First-principles data

monoclinic CdHgZn<sub>2</sub>S<sub>4</sub> (cadmium mercury zinc sulfide) [Cm, no. 8] by Stillinger-Weber (force field) => average volume per atom 22.3 Å^3/atom
tetragonal KNa<sub>2</sub>CuO<sub>2</sub> (potassium sodium copper oxide) [I4/mmm, no. 139] by PBEsol => average volume per atom 16.2 Å^3/atom
In4PN2Sb [P-4m2] by LDA => average volume per atom 21.4 Å^3/atom
MgZnO2 [Cmmm] by WC => average volume per atom 12.5 Å^3/atom
Hf2GaSb3 [P-4m2], at 6 GPa by PBEsol => average volume per atom 20.4 Å^3/atom
hexagonal intermetallic NbPtZn [P-6m2, no. 187] by LDA => average volume per atom 14.7 Å^3/atom
monoclinic Ba<sub>3</sub>SrSn<sub>2</sub>S<sub>8</sub> (barium strontium tin sulfide) [C2, no. 5] by PBEsol => average volume per atom 28.5 Å^3/atom
orthorhombic AgHg<sub>2</sub>BSe<sub>2</sub>S<sub>2</sub> [Pmn2<sub>1</sub>, no. 31] by r2SCANh => average volume per atom 22.3 Å^3/atom